Calculations on a surface Ge atom (bonded to 3 Ge, and to O of the adsorbate; 3.3 Å below the adsorbate-free surface's top heavy atom) beside reacted O2 (split into 2 × O (on Ge)) on bare Ge(100) slab with p(2×2) dimer buckling (adsorption density 0.78 nm⁻²) with PBEsol ΔSCF on r2SCAN+rVV10 geometries (remark: a 3p hole stands in for the 3d one; other products may be lower) yield a Ge 3d5/2 BE (vs. E_vac of the adsorbate-free surface, one-point calibration to experiment) of 34.27 eV and a XPS chemical shift of Ge 3d5/2 from the substrate component of 0.44 eV.
Calculations on InAs:Ge (F-43m, N_Ge = 5.6×10²⁰ cm⁻³, 3.12% of As sites) (periodic impurities in the neutral charge state, lattice vectors from r2SCAN+rVV10 before doping) with r2SCAN (remark: not checked against measurements) yield an average linear lattice expansion if the cell were free to relax of 0.017 %, a Δa/a per unit doping concentration of 0.30 Å^3 and a calculated lattice-strain component of ΔE_g upon doping of -0.003 eV.
Calculations on the Σ3(774)/(558)[1-10] asymmetric tilt boundary of body-centered cubic niobium with RPBE (remark: not checked against measurements; the work of separation may be too high; may not be converged; may depend on the cell's size) yield a work of separation of 3.25 J m-2.
Calculations on (cyclopentadienyl)tris(dimethylamido)hafnium adsorbed on a full inhibitor layer of HCOOH (bound by HCOOH + OH* → CHO2* + H2O; 4.1 per nm²), less one molecule per cell, on a-SiO2 slab with 4.1 surface OH per nm² (10 Pa gas pressure, 1.45 nm² cell) with transition-state theory on r2SCAN+rVV10 (remark: not checked against measurements; one patch of a glass that a learned potential made; the slab has a lower form; with estimated vibrations) yield a log10 θ_eq of the intact molecule at 250 °C, neglecting reactions of -5.9.
With r2SCAN, we obtain for an O atom (bonded to 3 In; 1.90 Å from the defect) at interstitial H (charge -1; as a hydroxyl; nearest metals In at 2.5 Å, In at 2.8 Å, In at 2.8 Å, In at 3.1 Å and In at 3.4 Å) in amorphous In-Zn oxide (In:Zn = 2:1) (remark: such values missed their lab check; a learned potential made the glass; metals trap two of the electrons, and in HSE06 such forms are almost never as stable as charge +1; includes a lasting rearrangement of the glass) a ¹⁷O quadrupole coupling constant (C_Q) of 4.00 MHz and a quadrupole asymmetry parameter η of 0.75.
Calculations on the gas-phase reaction Zr(NEt2)(OMe)3 → ZrH(OMe)3 + EtN=CHMe with ωB97M(2)//PBE0-D3(BJ) (remark: not checked against measurements; the saddle lies below the separated products) yield a ΔH‡_298K for a single step of 155.3 kJ/mol.
Calculations on He bound to a monovacancy in metallic rhodium (Rh) [Fm-3m] with r2SCAN+rVV10 on rescaled r2SCAN geometries (remark: not checked against measurements) yield a log10 of the vacancy-to-host-atom ratio at which half of the helium is trapped at 100 °C of -48.9, a log10 of the vacancy-to-host-atom ratio at which half of the helium is trapped at 400 °C of -26.7 and a log10 of the vacancy-to-host-atom ratio at which half of the helium is trapped at 800 °C of -16.5.
With DD-PBE0 on HSE06 geometries, we obtain for the F–vacancy complex (F_O–V_O) in m-zirconium oxide (charge 0, spin 1/2, on the O site with 4 Zr at a mean 2.21 Å and the O site with 3 Zr at a mean 2.09 Å, about C1 symmetry, nucleus: Zr with 6 O at 2.09 to 2.26 Å, 3.34 Å from the atom with the most spin) (remark: not checked against measurements) a ⁹¹Zr quadrupole coupling constant C_Q of -37.7 MHz.
With transition-state theory on rev-vdW-DF2//r2SCAN+rVV10, we obtain for the reaction C4H10N* → C4H8 + NH2* at a full inhibitor layer of butylamine (bound by BuNH2 → C4H10N* + ½ H2; 5.9 per nm²) on bare Mo(110) slab (A = 1.54 nm² per cell) (remark: r2SCAN+rVV10 missed its lab check on layers' densities and losses; a lower path may exist; with estimated vibrations) a log10 of the forward rate constant in s⁻¹ at 250 °C of -0.2.
Calculations on a Hf atom (in Cl3Hf; bonded to 3 Cl, and to O and Ru of the surface) of the adsorbed product of the step HfCl4 → HfCl3* + Cl* on O-precovered Ru(0001) (0.25 ML, hcp sites, 2×2) (adsorption density 0.99 nm⁻²) with r2SCAN+rVV10 (remark: the product may have lower forms) yield a shortest Hf-Cl bond distance of 2.35 Å, a longest Hf–Cl bond of 2.51 Å, a Hf(adsorbate)-O(surface) bond distance of 1.93 Å, a Hf(adsorbate)-Ru(surface) bond distance of 2.74 Å and a vertical offset Δz from the highest non-H atom of the pre-adsorption surface of 1.3 Å.
With PBEsol, we obtain for the band of the antisymmetric C-H stretch of CH3 bonded to Si (6 modes per cell) at the reacting site after the step SiMe3(NMe2) → SiMe3* + NMe2* on bare monoclinic HfO2(-111) (1.3 nm² cell) (remark: the product may have lower forms) a d_avg of the bonds involved in the stretching mode of 1.104 Å.
Calculations on B2 CuZn with LAK (remark: not checked against measurements) yield a spin-summed Fermi surface area of 42.5 Å⁻², a ⟨v_F⟩ of 14.1 ×10⁵ m/s and an electronic density of states at the Fermi energy, N(E_F) of 0.234 states/(eV atom).
With r2SCAN + dilute-defect thermodynamics, we obtain for Al on the Cu site in copper dialuminide (CuAl2) [I4/mcm] (remark: not checked against measurements) a low-temperature effective formation energy at exact stoichiometry of 0.67 eV.
With PBEsol on HSE06 geometries, we obtain for a vacancy of Zr in HfZrO4 [Pc] (polar orthorhombic phase, Hf and Zr in alternate (001) planes, charge -3, spin 1/2, about C1 symmetry, nucleus: Zr with 7 O at 2.01 to 2.28 Å, 2.13 Å from the atom with the most spin) (remark: this charge is never the stable one; the isotropic part lacks core polarization) an anisotropic component (A∥ − A_iso)/2 of the ⁹¹Zr hyperfine tensor of -1.59 MHz.
With LC-ωPBE-D3(BJ)/SMD//B3LYP-D4, we obtain for the aqueous cleavage of the Si-O bond of SiH2(OH)-OSiH3 (a cluster model of hydrogen silsesquioxane) by acid hydrolysis with H3O⁺ (3 additional explicit H₂O, etchant at 1 mol L⁻¹, associative reaction path) (remark: this method missed its lab check; probably too high, as the hydronium must stay beside the bond) a Gibbs energy of activation at 25 °C taken as the largest increase from the reactants or any preceding minimum of 79.2 kJ/mol and a log₁₀(k_TST/s⁻¹) per bond (25 °C, [etchant] = 1 M) of -1.1.
Calculations on Si–C bond cleavage in the SiC or SiCO cluster model Si(OH)F2-CH2SiH3 by OH⁻ in aqueous solution (3 additional explicit H₂O, etchant at 1 mol L⁻¹, associative reaction path) with ωB97M-V/SMD//B3LYP-D4 (remark: this method missed its lab check) yield a gas-phase electronic contribution to ΔG‡ at 25 °C of 128.0 kJ/mol, a continuum solvation contribution to ΔG‡ at 25 °C of 15.1 kJ/mol, a zero-point energy contribution to the Gibbs free energy of activation at 25 °C of -13.8 kJ/mol, a thermal enthalpy term ΔH‡_therm of the Gibbs energy of activation at 25 °C of 0.7 kJ/mol and a -TΔS term in the Gibbs free energy barrier at 25 °C of -2.4 kJ/mol.
With ωB97X-D3(BJ), we obtain for gaseous BF(OH)2 (name: fluorodihydroxyborane) a ZPVE of 1.007 eV, a lowest harmonic frequency of 428 cm^-1 and a highest vibrational frequency in the harmonic approximation of 3903 cm^-1.
Calculations on an O atom (neighbours Ga at 1.82 Å (which has 3 O), Ga at 1.92 Å (4 O), In at 2.11 Å (6 O); 3.21 Å from the defect) at an O vacancy (charge +1; the missing O was bonded to 3 Ga; nearest metals Ga at 2.0 Å, Ga at 2.1 Å, Ga at 2.4 Å, Ga at 2.8 Å and Ga at 3.3 Å) in amorphous In-Ga mixed oxide with a molar In-to-Ga ratio of 1:2 with r2SCAN (remark: a learned potential made the glass; this form is never the stable one in HSE06) yield a s-projected atomic spin population (PAW sphere) of 0.003 electrons and a p component of the local spin magnetization in the PAW sphere of 0.041 electrons.
Calculations on the gas-phase reaction GaMe(OH)2 → GaMe(OH) + OH with ωB97M-V//PBE0-D3(BJ) (remark: not checked against measurements) yield a bond dissociation enthalpy (BDE) at 298 K of 434.6 kJ/mol, a Gibbs free energy of reaction at 298 K and 1 bar of 387 kJ/mol, a Gibbs free energy of reaction at 500 K and 1 bar of 354 kJ/mol and a Gibbs free energy of reaction at 700 K and 1 bar of 322 kJ/mol.
With r2SCAN-D4//ωB97X-D3(BJ), we obtain for the gas-phase dissociation GaMe2(NEt2) → GaMe2 + NEt2 (remark: not checked against measurements) a BDE at 0 K of 3.13 eV.
Calculations on the Al[CH3CH(CH2)CH3]2Cl adsorbate on the Al-terminated Al3Ta(110) slab with detailed balance with unit sticking on rev-vdW-DF2 (remark: this method missed its lab check on binding energies; a pose with a barely broken bond is lower; some starts fell apart, so it may be short-lived) yield a desorption rate constant at 200 °C, log10(k/s⁻¹) of 0.5, a desorption rate constant at 300 °C, log10(k/s⁻¹) of 3.7 and a desorption rate constant at 400 °C, log10(k/s⁻¹) of 5.8.
With r2SCAN+rVV10, we obtain for polar orthorhombic HfO2 (space group Pca2_1) with compensating V_O on 1.56% of O sites and Al on 6.25% of cation sites, the dopants filling adjacent cation planes normal to the b axis in turn (stress-free Hf30Al2O63 cell, monodomain, 1 = long axis, 3 = polarization direction with fluorite as the nonpolar reference) (remark: not checked against measurements) a piezoelectric modulus e33 of -1.62 C/m², a piezoelectric modulus e31 of -2.11 C/m², a piezoelectric modulus e32 of -1.50 C/m², a piezoelectric modulus e15 of -0.31 C/m² and a piezoelectric modulus e24 of 0.65 C/m².
Calculations on the reaction OH(surface) + HCl(g) → Cl(surface) + H2O(g) on Si0.5Ge0.5(100), with OH on each dimer's Si and H on its Ge, on alternate sides of the row, after replacing 0.8 OH per nm² by Cl (1.23 nm² cell) with RPBE//r2SCAN+rVV10 (remark: r2SCAN+rVV10 missed its lab check on metals; one random arrangement of the alloy) yield a mean reaction energy between zero coverage and this coverage of -0.25 eV.
Calculations on hydroxylated α-Al2O3(0001) with 15.3 bridging OH/nm², after substitution of 15.3 OH/nm² by Cl (surface area of 1.37 nm² per cell) with rev-vdW-DF2//r2SCAN+rVV10 (remark: a rebuilt layer, which a real surface needn't reach) yield a shift of the vacuum level from the unmodified surface, relative to the potential deep in the slab of 2.44 eV.